First-principles data

tetragonal Ti2In5 in P4/mbm, Zr substitutional on Ti, 1 of 8 replaced by r²SCAN -> substitutional energy -0.37 eV
tetragonal RuO2 in P4_2/mnm, N substitutional on O, 1 of 16 replaced by SevenNet-l3i5 (machine-learned potential) -> substitutional energy 2.77 eV
AuAg2 in Fddd, Cu substituting for Au, 1 in 8 by PET-MAD-S 1.6 (machine-learned potential) -> substitutional energy 0.48 eV
trigonal Zr3TiVGe3 in P-31m, Sb substitutional on Ge, 1 of 12 replaced by r²SCAN -> substitutional energy 0.60 eV
fergusonite YNbO4 in C2/c, Bi substituting for Y, 1 in 4 by r2SCAN+rVV10 -> substitutional energy 7.16 eV
monoclinic Al6AsSb5 in Cm, Te substitutional on Sb (site 4 of 5), 1 of 30 replaced by optPBE-vdW (remark: doubtful: it includes the strain energy of another functional's geometry) -> substitutional energy 0.35 eV
tetragonal Cu2InMnSe4 in I-42m, Zn substitutional on In, 1 of 4 replaced by r²SCAN -> substitutional energy 0.43 eV
triclinic AgIn6Au5Sn3 in P1, Bi substitutional on In (site 1 of 6), 1 of 12 replaced by LDA (remark: doubtful: it includes the strain energy of another functional's geometry) -> substitutional energy 0.61 eV
hexagonal Sr2H3NO6 in P-62m, K substitutional on Sr, 1 of 4 replaced by PET-OMat-S (machine-learned potential) -> substitutional energy 4.57 eV
Heusler TiCu2Al, vanadium substitutional on Ti, 1 of 8 replaced by r2SCAN+rVV10 (remark: doubtful: it includes the strain energy of another functional's geometry) -> substitutional energy 1.06 eV
SrNiAs2 in C2/c, P substituting for As (4-fold site), 1 in 16 by PET-OMat-S (machine-learned potential) -> substitutional energy -0.12 eV
monoclinic Ca3V2O8 in C2/m, Sn substitutional on vanadium, 1 of 8 replaced by WC (remark: doubtful: it includes the strain energy of another functional's geometry) -> substitutional energy 7.48 eV